Simulation summary

crystal, space group, method, result
rhombohedral Hf3Ru4Al intermetallic, R-3m, DFT-PBEsol, bulk modulus 216 GPa
triclinic C22H12S4, P-1, DFT (LDA), electron effective mass 3.48 electron masses
tetragonal lutetium nickel silicide LuNiSi, I4_1md, HISS, calculated band gap 0.00 eV
tetragonal Ni8CuRhAl10 intermetallic, I4/mmm, DFT-r2SCAN, lattice constant a 4.062 Å; lattice constant c 29.10 Å; density 6.265 g/cm³; mean distance to the nearest neighbour 2.483 Å; shortest distance from Ni to its first shell of neighbours 2.469 Å; longest distance from Ni to its first shell of neighbours 2.493 Å